r2SCAN predicts that RbB3O5 (P212121) has a band gap E_g neglecting spin-orbit coupling (r2SCAN) of 6.24 eV. r2SCAN gives C₃La₂W (Cmce, no. 64) a band gap E_g neglecting spin-orbit coupling (r2SCAN) of 0.29 eV. r2SCAN gives Ga₃Ge₂NbO₁₄Sr₃ (P321, no. 150) a band gap E_g neglecting spin-orbit coupling (r2SCAN) of 4.05 eV. r2SCAN predicts that perovskite cesium calcium fluoride has a band gap E_g neglecting spin-orbit coupling (r2SCAN) of 8.05 eV.